DFT results

DFT-r2SCAN run on wurtzite ZnO with Y on 4.17% of the cation sites and compensating vacancies on 2.08% of the cation sites, stress-free, one quasi-random Zn45Y2O48 cell, uniform polarization reversal through the layered hexagonal structure (remark: includes an atom's hop to another site) finished: spontaneous polarization (half the charge switched along c) = 84.8 μC/cm²
DFT-r2SCAN run on gallium zinc oxide (amorphous, 2 Ga per 1 Zn), Zn atom (bonded to 4 O; 3.47 Å from the defect) at an O vacancy holding one H (charge +1; as H on metal; the missing O was bonded to 2 Ga and 1 Zn; nearest metals Ga at 1.9 Å, Zn at 2.0 Å, Ga at 2.5 Å, Ga at 2.5 Å and Zn at 3.5 Å) (remark: not checked against measurements; a learned potential made the glass; includes a lasting rearrangement of the glass; without the cell's charged background, about 0.2 eV higher per unit of positive charge; with the core hole its sign may differ) finished: initial-state Zn 1s binding-energy shift (relative to its element's mean in the defect-free film) = -0.04 eV, initial-state Zn 1s binding-energy shift (relative to the same atom without the defect) = 0.12 eV
rev-vdW-DF2//r2SCAN+rVV10 run on otherwise unpassivated Si(001)-(2×1), reaction SiH2* → Si* + H2(g) (elimination from an adsorbed fragment; the group's H leaves with one of its own H atoms) bridging the two atoms of one dimer (Si and Si), surface supercell of 2.36 nm² (remark: not checked against measurements; a higher saddle may lie on the way) finished: activation barrier (largest rise from a minimum to a saddle) = 1.56 eV, reverse barrier (largest rise from a minimum to a saddle) = 0.22 eV
ωB97M-V//r2SCAN+rVV10 run on SF4 adsorbed on the clean m-HfO2(-111) surface, coverage 0.76 per nm², reacted: split into SF3 (on Hf and O) and F (on Hf), 1 S-F bond opened (remark: not checked against measurements; other products may be lower) finished: reactive adsorption energy from the gas (negative if exothermic) = -2.91 eV
r2SCAN+rVV10 run on α-cristobalite SiO2(101) with 4.9 single silanols per nm², reaction O-VCl3* + NH3 → O-VCl2(NH2)* + HCl (co-reactant's ligand exchange; following O-H* + VCl4 → O-VCl3* + HCl; the grafted V is bonded to one O and one OH of the surface), 1.63 nm² cell finished: Bader charge of the reacting O atom at the transition state = -1.45 e, Bader charge of the reacting V atom at the transition state = 1.99 e, Bader charge of the reacting Cl atom at the transition state = -0.51 e, Bader charge of the reacting N atom at the transition state = -1.21 e
harmonic transition-state theory on RPBE//rev-vdW-DF2 run on Al(CH3)3* → Al(CH3)2* + CH3* on the (110) face of RhAl, Al/Rh-terminated, with 7.9 CH3 nm⁻² preadsorbed, A = 1.01 nm² (remark: an adsorbed state may be short-lived; the barrier may be too high, as the path starts above the reactants' lowest state; the reactant is unbound in this method, so this means little) finished: log10 of the forward rate constant in s⁻¹ (200 °C) = -22.7, log10 of the forward rate constant in s⁻¹ (300 °C) = -17.1, log10 of the forward rate constant in s⁻¹ (400 °C) = -13.2
DFT-r2SCAN run on amorphous In-Ga-Zn-O (In:Ga:Zn = 1:4:1), Ga atom (bonded to 4 O; 3.77 Å from the defect) at an O vacancy (charge 0; the missing O was bonded to 1 In, 2 Ga and 1 Zn; nearest metals Ga at 1.5 Å, Zn at 1.7 Å, Ga at 2.3 Å, In at 2.3 Å and Ga at 3.5 Å) (remark: not checked against measurements; a learned potential made the glass; with the core hole its sign may differ) finished: initial-state Ga 1s binding-energy shift (relative to its element's mean in the defect-free film) = 0.53 eV, initial-state Ga 1s binding-energy shift (relative to the same atom without the defect) = -0.01 eV
r2SCAN+rVV10 run on MFM capacitor at 0 V (ferroelectric: tetragonal P4mm PbTiO3 (001), both electrodes: Au (001)), N = 16 cation planes, terminations TiO2 (bottom) and PbO (top), Au electrodes, fcc, in-plane lattice set by the film, sharp interfaces, single domain, P toward the top interface, planes indexed from the interface that P points away from (remark: not checked against measurements; the electrode is strained by up to 5.7%) finished: density of states at the Fermi level in cation plane 1 = 0.018 per eV per cation, density of states at the Fermi level in cation plane 2 = 0.0052 per eV per cation, density of states at the Fermi level in cation plane 3 = 0.0013 per eV per cation, density of states at the Fermi level in cation plane 4 = 0.00029 per eV per cation, density of states at the Fermi level in cation plane 5 = 6.6e-05 per eV per cation, density of states at the Fermi level in cation plane 6 = 2.4e-05 per eV per cation
DFT-r2SCAN run on amorphous In-Ga-Zn-O (In:Ga:Zn = 1:3:6), O atom (bonded to 2 Ga and 1 Zn; 3.02 Å from the defect) at an O vacancy (charge +2; the missing O was bonded to 4 Zn; nearest metals Zn at 2.4 Å, Zn at 2.8 Å, Zn at 3.0 Å, Zn at 3.1 Å and Ga at 3.6 Å) (remark: not checked against measurements; a learned potential made the glass; includes a lasting rearrangement of the glass; without the cell's charged background, about 0.2 eV higher per unit of positive charge; with the core hole its sign may differ) finished: initial-state O 1s binding-energy shift (relative to its element's mean in the defect-free film) = 0.37 eV, initial-state O 1s binding-energy shift (relative to the same atom without the defect) = 0.10 eV
PBEsol on HSE06 geometries run on θ-alumina, V_O–V_O pair, charge -1, spin 1/2, on the O site with 3 Al at a mean 1.83 Å and the O site with 3 Al at a mean 1.79 Å, about C1 symmetry, nucleus: Al with 6 O at 1.84 to 2.04 Å, 5.28 Å from the atom with the most spin (remark: the isotropic part lacks core polarization) finished: isotropic ²⁷Al hyperfine coupling a = 57.2 MHz, axial ²⁷Al hyperfine coupling b (A∥ = a + 2b) = 0.49 MHz
PBEsol at r2SCAN's lattice run on cubic Y2O3 (Ia-3), Al on Y's site, charge +1, C1 but nearly C2 symmetry finished: mean distance from Al to 4 O neighbours (for the defect's Al) = 1.870 Å
harmonic transition-state theory on rev-vdW-DF2 run on H transfer from adsorbed CH4 to the Mo/Si-terminated tetragonal MoSi2(110) surface to give CH3* and H* (remark: this method missed its lab check on barriers) finished: log10 of the forward rate constant in s⁻¹ (200 °C) = 3.4, log10 of the forward rate constant in s⁻¹ (300 °C) = 4.8, log10 of the forward rate constant in s⁻¹ (400 °C) = 5.9, log10 of the backward rate constant in s⁻¹ (300 °C, per site at unit coverages) = 9.0, log10 of the reaction probability per collision from the gas (300 °C) = -6.9